First-principles data

| compound | symmetry | case | functional | minimum ħω_p over polarizations [eV] | ratio of the second-largest to the largest principal plasma energy | R(633 nm) [%] | Q$_{LSP}$ (−ε′/ε″) at 633 nm | CIE L* | CIELAB red–green component |
|---|---|---|---|---|---|---|---|---|---|
| Sc$_{2}$AsS | R-3m, No. 166 | wavelength: 633, thickness: 10 | r2SCAN | 4.85 | 0.95 | 25 | 0.00 | 60 | -3 |